{"compound": "gas-phase dissociative electron attachment e⁻ + IMe → C4H5N2⁻ (SMILES C[N+]1=[C-][N]C=C1) + CH3", "system": "parent molecule: 1,3-dimethylimidazol-2-ylidene", "method": "B2GP-PLYP-D3(BJ)//ωB97X-D3(BJ)", "remark": "not checked against measurements", "minimum energy thermochemically required for the reaction at 0 K [eV]": 1.44}
{"compound": "process LuOF(g) + e⁻ → LuO(g) + F⁺(g) + 2e⁻", "method": "r2SCAN-D4//ωB97X-D3(BJ)", "remark": "not checked against measurements", "minimum energy thermochemically required for the reaction at 0 K [eV]": 23.29}
{"compound": "loss of H⁻ from GaH2 on gas-phase electron attachment to leave neutral GaH", "method": "CCSD(T)//ωB97X-D3(BJ)", "remark": "not checked against measurements", "minimum energy thermochemically required for the reaction at 0 K [eV]": 0.91}
{"compound": "gas-phase ion-pair formation e⁻ + Ni(allyl) → Ni⁻ + allyl⁺ + e⁻", "method": "ωB97M-V//ωB97X-D3(BJ)", "remark": "not checked against measurements", "minimum energy thermochemically required for the reaction at 0 K [eV]": 8.96}
{"compound": "process PtOBr2(g) + e⁻ → PtBr2(g) + O⁺(g) + 2e⁻", "method": "B2GP-PLYP-D3(BJ)//ωB97X-D3(BJ)", "remark": "not checked against measurements; a ground state's spin is unsure", "minimum energy thermochemically required for the reaction at 0 K [eV]": 16.29}
{"compound": "the gas-phase dissociative electron attachment e⁻ + NMe2 → MeN=CH2 + H⁻", "system": "parent molecule: dimethylaminyl radical", "method": "B2GP-PLYP-D3(BJ)//ωB97X-D3(BJ)", "remark": "not checked against measurements", "minimum energy thermochemically required for the reaction at 0 K [eV]": 0.89}
{"compound": "the gas-phase dissociative ionization e⁻ + ZnH(CF3) → Zn(CF3) + H⁺ + 2 e⁻", "method": "ωB97M-V//ωB97X-D3(BJ)", "remark": "not checked against measurements", "minimum energy thermochemically required for the reaction at 0 K [eV]": 16.83}
{"compound": "reaction GaClBr(g) + e⁻ → GaCl⁺(g) + Br(g) + 2e⁻", "method": "PBE0-D3(BJ)//ωB97X-D3(BJ)", "remark": "not checked against measurements", "minimum energy thermochemically required for the reaction at 0 K [eV]": 11.42}